First-principles data

cubic Al3InP4 (P-43m, No. 215), Hf_In center, an ordered alloy | HSE06 (remark: this method missed its lab check on levels) | 0–0 transition energy for hole capture starting from charge state 0: 1.99 eV | dFC (hole capture, initial charge state 0): 0.13 eV | peak photon energy emitted if hole capture by the 0 charge state is radiative: 1.86 eV | 300 K emission peak width (FWHM) for capture of a VBM hole by the 0 charge state: 0.19 eV